Simulation summary

- K₂CdSiTe₄ [I4̄2m, No. 121], biaxially strained by +3% in the (110) plane: PBEsol total energy per atom referenced to zero strain 7.395 meV per atom, average in-plane stress (tensile positive) 1.179 GPa
- CsRbLi₂Br₄ [Imm2, No. 44], shear strain of +2.4% between the [100] and [010] directions: r2SCAN total energy per atom referenced to zero strain 0.325 meV per atom, τ 0.134 GPa
- AuCl₃ [P2₁/c, No. 14], biaxially strained by +3% in the (001) plane: rev-vdW-DF2 total energy per atom referenced to zero strain 1.305 meV per atom, average in-plane stress (tensile positive) 0.359 GPa
- BaLaCuS₂Se [Cmcm, No. 63], biaxially strained by +1.5% in the (100) plane: r2SCAN total energy per atom referenced to zero strain 2.942 meV per atom, average in-plane stress (tensile positive) 1.228 GPa